| Compound | Symmetry | Method | Result |
|---|---|---|---|
| CeF6Fr2Na | Fm-3m, no. 225 | r²SCAN+U | electron density of states mass 36 m_e; effective density of conduction states at 300 K 5.5e+21 per cm³; distance to the next conduction band of its spin 0.00 eV; distance to the conduction bottom of the other spin 0.36 eV; hole density of states mass 31 m_e; effective density of valence states at 300 K 4.3e+21 per cm³ |
| Mg3Fe2O7 | Cmc21 | r²SCAN+U | elastic constant (C44) 63.4 GPa; elastic constant (C55) 70.8 GPa; elastic constant (C66) 80.9 GPa |
| Cs3InS3 | C2/m, no. 12 | r²SCAN+rVV10 | field gradient Vzz (In) 11.1 ×10²¹ V/m²; field gradient's asymmetry (In) 0.48; quadrupole coupling size (In) 208 MHz; highest NQR line (In) 33.9 MHz |
| Br8RbTcTl2 | P2/m, no. 10 | r²SCAN+rVV10 | magnetic moment 0.00 μB/atom |
| V2W3Mo2 | C2/m | r2SCAN meta-GGA | quadrupole coupling size (Mo) 0.345 MHz; highest NQR line (Mo) 0.092 MHz |
| As2CuMg2O8 | P-1, no. 2 | r²SCAN shifted to the HSE06 gap | refractive index at 589 nm (at 18° from c) 1.67; refractive index at 589 nm (at 21° from b) 1.75; refractive index at 589 nm (at 42° from a) 1.77 |
| C14H20AuNS | P-1, no. 2 | r²SCAN+rVV10 | energy above hull 134 meV/atom; cohesive energy 4.56 eV/atom; density 2.11 g/cm³; formation energy with spin-orbit coupling -0.063 eV/atom |
| C14H18F2N6O6 | P-1 | r²SCAN+rVV10 | bulk modulus 19 GPa |